rubidium protactinium telluride (Rb₃PaTe₄) in Cmmm, orthorhombic by hybrid DFT (HSE06) → calculated least direct gap 1.82 eV, calculated band gap with spin-orbit coupling 1.32 eV, calculated least direct gap with spin-orbit coupling 1.62 eV